{"formula": "GaN", "case": "Ca–Be complex (Ca_Ga–Be_Ga), M_tot = 1 μ_B at q = +1, M_tot = 0 μ_B at q = 0", "xc": "HSE06 + one-dimensional multiphonon theory", "remark": "other routes probably dominate; such values missed their lab check badly, and real capture can be far faster", "direct multiphonon-emission cross section for conduction-band electron capture at room temperature, q = +1 [cm²]": 3.9e-21, "direct multiphonon-emission cross section for conduction-band electron capture at 150 K, q = +1 [cm²]": 1.1e-21, "direct multiphonon-emission cross section for conduction-band electron capture at 450 K, q = +1 [cm²]": 2.4e-20, "Cn (300 K, direct multiphonon capture, defect charge q = +1 before capture) [cm³/s]": 1e-13, "apparent activation energy for thermally activated electron capture, from σn(T) near 300 K, capture at charge +1 [eV]": 0.09}
{"formula": "β-Ga2O3", "sg": "C2/m", "case": "vacancy–Hf complex (V_Ga–Hf_Ga), 4-fold O-coordinated Ga site (mean distance 1.84 Å) and 4-fold O-coordinated Ga site (mean distance 1.84 Å), total magnetic moment 1 μB for q = -1 and 0 μB for q = -2, metastable configuration for q = -2", "xc": "r2SCAN + one-dimensional multiphonon theory with HSE06 coupling", "remark": "it has rearranged away from the named sites; one charge is never the lowest (negative U); such values missed their lab check badly, and real capture can be far faster", "direct multiphonon-emission cross section for conduction-band electron capture at room temperature, q = -1 [cm²]": 9.1e-19}
{"formula": "Si", "case": "F–Ge complex (F_i–Ge_Si), total magnetization (μB): 1 for q = 0, 0 for q = -1, metastable minimum for q = 0", "xc": "HSE06 + one-dimensional multiphonon theory", "remark": "one charge is never the lowest (negative U); the pair isn't bound at some charges; from an extrapolated curve; near or past the s-wave limit, so it only shows fast capture; such values missed their lab check badly, and real capture can be far faster", "direct MPE hole capture cross section at room temperature (initial charge -1) [cm²]": 2.1e-13, "direct MPE hole capture cross section at 150 K (initial charge -1) [cm²]": 3.2e-13, "direct MPE hole capture cross section at 450 K (initial charge -1) [cm²]": 1.5e-13, "hole capture coefficient Cp at room temperature by direct multiphonon capture, initial charge state -1 [cm³/s]": 3.3e-06, "Ea of the hole-capture cross-section σp(T) around 300 K (initial charge state q = -1) [eV]": -0.02}
{"formula": "4H-SiC", "case": "vacancy–Sc complex (V_C–Sc_Si), C_h–Si_k site pair, total magnetization 1 μ_B (q = 0) and 0 μ_B (q = -1)", "xc": "r2SCAN + one-dimensional multiphonon theory with HSE06 coupling", "remark": "the spin is unsure; from an extrapolated curve; such values missed their lab check badly, and real capture can be far faster", "direct multiphonon-emission cross section for conduction-band electron capture at room temperature, q = 0 [cm²]": 3.9e-16}
{"formula": "GaAs", "case": "Ga-on-As antisite, M_tot = 3 μ_B at q = +1, M_tot = 2 μ_B at q = 0", "xc": "DD-r2SCAN + one-dimensional multiphonon theory with HSE06 coupling", "remark": "the spin is unsure; such values missed their lab check badly, and real capture can be far faster", "direct MPE hole capture cross section at room temperature (initial charge 0) [cm²]": 1.4e-14}
{"formula": "Ge", "case": "S–C complex (S_Ge–C_Ge), M_tot = 1 μ_B at q = +1, M_tot = 0 μ_B at q = 0", "xc": "r2SCAN + one-dimensional multiphonon theory with HSE06 coupling", "remark": "other routes probably dominate; such values missed their lab check badly, and real capture can be far faster", "direct multiphonon-emission cross section for conduction-band electron capture at room temperature, q = +1 [cm²]": 4.9e-17}
{"formula": "alpha-Al2O3", "sg": "R-3c", "case": "Ni on Al's site, net spin 1 μB at charge 0 and 2 μB at charge -1", "xc": "HSE06 + one-dimensional multiphonon theory", "remark": "the carrier changes its orbital on the way; from an extrapolated curve; other routes probably dominate; such values missed their lab check badly, and real capture can be far faster", "direct MPE hole capture cross section at room temperature (initial charge -1) [cm²]": 1.4e-18, "direct MPE hole capture cross section at 150 K (initial charge -1) [cm²]": 2.2e-18, "direct MPE hole capture cross section at 450 K (initial charge -1) [cm²]": 1.4e-18, "hole capture coefficient Cp at room temperature by direct multiphonon capture, initial charge state -1 [cm³/s]": 1.1e-11, "Ea of the hole-capture cross-section σp(T) around 300 K (initial charge state q = -1) [eV]": -0.01}
{"formula": "beta-Si3N4", "sg": "P63/m", "case": "Al on Si's site next to C on Si's site, net spin 1 μB at charge 0 and 0 μB at charge -1, in a metastable form at charge -1", "xc": "DD-r2SCAN + one-dimensional multiphonon theory with HSE06 coupling", "remark": "from an extrapolated curve; other routes probably dominate; such values missed their lab check badly, and real capture can be far faster", "direct MPE hole capture cross section at room temperature (initial charge -1) [cm²]": 4.9e-17}
{"formula": "cubic In2O3", "case": "H–N complex (H_i–N_O), total magnetization (μB): 1 for q = +1, 0 for q = 0, metastable minimum for q = +1", "xc": "r2SCAN + one-dimensional multiphonon theory with HSE06 coupling", "remark": "one charge is never the lowest (negative U); other routes probably dominate; depends on where the coupling is taken; such values missed their lab check badly, and real capture can be far faster", "direct multiphonon-emission cross section for conduction-band electron capture at room temperature, q = +1 [cm²]": 7.5e-17}
{"formula": "GaP", "case": "P vacancy, M_tot = 0 μ_B at q = +3, M_tot = 1 μ_B at q = +2", "xc": "HSE06 + one-dimensional multiphonon theory", "remark": "one charge is never the lowest (negative U); such values missed their lab check badly, and real capture can be far faster", "direct MPE hole capture cross section at room temperature (initial charge +2) [cm²]": 1.3e-20, "direct MPE hole capture cross section at 150 K (initial charge +2) [cm²]": 1.6e-21, "direct MPE hole capture cross section at 450 K (initial charge +2) [cm²]": 3.1e-20, "hole capture coefficient Cp at room temperature by direct multiphonon capture, initial charge state +2 [cm³/s]": 1.9e-13, "Ea of the hole-capture cross-section σp(T) around 300 K (initial charge state q = +2) [eV]": 0.06}
{"formula": "InGaZnO4", "sg": "P2/m", "case": "H–vacancy complex (H_i–V_In), cation-ordered model, 6-fold O-coordinated In site, mean neighbour distance 2.19 Å, spin moment 1 μB at charge +1 and 0 μB at charge 0", "xc": "DD-r2SCAN + one-dimensional multiphonon theory with HSE06 coupling", "remark": "one charge is never the lowest (negative U); such values missed their lab check badly, and real capture can be far faster", "direct multiphonon-emission cross section for conduction-band electron capture at room temperature, q = +1 [cm²]": 1.8e-14}
{"formula": "antiferrodistortive SrTiO3", "case": "Hg substituting for Ti, total magnetization (μB): 0 for q = 0, 1 for q = -1, metastable minimum for q = 0", "xc": "HISS + one-dimensional multiphonon theory with HSE06 coupling", "remark": "one charge is never the lowest (negative U); depends on the cell's size; may include a distortion of the host itself; such values missed their lab check badly, and real capture can be far faster", "direct multiphonon-emission cross section for conduction-band electron capture at room temperature, q = 0 [cm²]": 6.1e-18}